Simulation summary

We ran transition-state theory on HSE06-D3(BJ)//r²SCAN+rVV10 on H2 adsorbed on methylated amorphous SiO2 (a model of SiOCH), with 2.8 Si-CH3 and 1.4 OH per nm², carrying the product of O-H* + Mo(MeCp)(CO)2(NO) → O-Mo(CO)2(NO)* + MeCpH (1.45 nm² cell, gas at 10 Pa) (remark: not checked against measurements; one patch of a glass that a learned potential made; the slab may have a lower form) and found that its log10 θeq of the intact molecule at 250 °C, neglecting reactions is -9.7.

We ran ωB97M-V//r²SCAN+rVV10 on the reaction Ge2H6 → GeH2(GeH3)* + H* (opening one of the surface's Si-Si bonds) on H–Si(110) (every top-layer Si singly H-terminated) (1.25 nm² surface unit cell) (remark: r2SCAN+rVV10 missed its lab check on barriers; a higher saddle may lie on the way; other bonds change too) and found that its activation energy Ea referenced to the adsorbed state is 2.70 eV and its ETS relative to the separated reactants is 2.38 eV.

When the reaction O-H* + Ru(cymene)(chd) → O-Ru(chd)(cymene·H)* (Ru(cymene)(chd) = (1,3-cyclohexadiene)(p-cymene)ruthenium) on amorphous MoO3, OH coverage 4.1 nm⁻² (native MoOx model) (cell footprint 1.46 nm², gas pressure set to 10 Pa) is calculated with transition-state theory on rev-vdW-DF2//r²SCAN+rVV10 (remark: this method missed its lab check on sticking probabilities; a lower path may exist; a spin crossing wasn't calculated; a structure isn't fully relaxed; its electronic state is in doubt; one patch of a glass that a learned potential made; the product can fall back, so it assumes a further step that takes 1 s; with estimated vibrations), the base-10 logarithm of the per-site net rate in s⁻¹ at 150 °C, assuming no competing reactions is -10.3, the base-10 logarithm of the per-site net rate in s⁻¹ at 250 °C, assuming no competing reactions is -9.5, the base-10 logarithm of the per-site net rate in s⁻¹ at 350 °C, assuming no competing reactions is -10.4 and the base-10 logarithm of the per-site net rate in s⁻¹ at 450 °C, assuming no competing reactions is -11.1.

We ran transition-state theory on rev-vdW-DF2//r²SCAN+rVV10 on the reaction MoO2Cl2 → MoO2Cl* + Cl* at a full inhibitor layer of acetic acid (bound by AcOH → C2H3O2* + ½ H2; 7.2 per nm²), less one molecule per cell, on pristine Pt(111) (cell footprint 1.67 nm², gas pressure set to 10 Pa) (remark: not checked against measurements; an inhibitor lifts off the surface, over an unknown barrier; from a constrained structure, not a true saddle; includes a rearrangement of the surface; the inhibitors move aside, over an unknown barrier; the product can fall back, so it assumes a further step that takes 1 s; the top may be a constrained point on the way into the layer; with estimated vibrations) and found that its base-10 logarithm of the per-site net rate in s⁻¹ at 250 °C, assuming no competing reactions is -8.3, its base-10 logarithm of the per-site net rate in s⁻¹ at 400 °C, assuming no competing reactions is -9.3 and its base-10 logarithm of the per-site net rate in s⁻¹ at 550 °C, assuming no competing reactions is -10.0.

When the reaction MoF6 → MoF5* + F* on aminated monoclinic HfO2(001), with 3.8 bridging NH2 and 3.8 bridging OH per nm² (1.06 nm² cell) is calculated with HSE06-D3(BJ)//r²SCAN+rVV10 (remark: not checked against measurements; other bonds change too; the slab has a lower form), the reaction energy with the products still adsorbed, referenced to the separated reactants is -2.17 eV.

We ran rev-vdW-DF2//r²SCAN+rVV10 on H2 adsorbed on β-Si3N4(0001) with 6.0 OH and 6.0 NH per nm², carrying the product of Ru(chd)(CO)3 → Ru(chd)(CO)2* + CO (1.50 nm² surface unit cell) (remark: not checked against measurements; the reference surface relaxed to a lower form; the slab has a lower form) and found that its energy change on adsorption of the intact molecule (negative if bound) is -0.07 eV.

We ran r²SCAN+rVV10 on the reaction InCp → C5H4In* + H* (by C-H scission; InCp = (cyclopentadienyl)indium) at a full inhibitor layer of butanethiol (bound by BuSH → C4H9S* + ½ H2; 5.9 per nm²) on pristine Mo(110) (1.54 nm² surface unit cell) (remark: the inhibitors move aside, over an unknown barrier) and found that its Bader partial charge on the reacting Mo atom in the transition-state structure is 0.25 e, its Bader partial charge on the reacting C atom in the transition-state structure is -0.46 e and its Bader partial charge on the reacting H atom in the transition-state structure is -0.14 e.

We ran transition-state theory on r²SCAN+rVV10 on the reaction SiH3Cl → SiH3* + Cl* (with one of the surface's OH pulled off it and onto the Si in the product's settled form, so that the unit has no bond to the surface) on amorphous Al2O3 with 7.2 OH per nm² (1.11 nm² cell, gas at 10 Pa) (remark: this method missed its lab check on sticking probabilities; a lower path may exist; a product has no bond to the surface, and might desorb; includes a surface proton's move; one patch of a glass that a learned potential made; the product can fall back, so it assumes a further step that takes 1 s; the slab has a lower form; with estimated vibrations) and found that its base-10 logarithm of the per-site net rate in s⁻¹ at 150 °C, assuming no competing reactions is -3.9, its base-10 logarithm of the per-site net rate in s⁻¹ at 250 °C, assuming no competing reactions is -4.0, its base-10 logarithm of the per-site net rate in s⁻¹ at 350 °C, assuming no competing reactions is -5.5 and its base-10 logarithm of the per-site net rate in s⁻¹ at 450 °C, assuming no competing reactions is -6.6.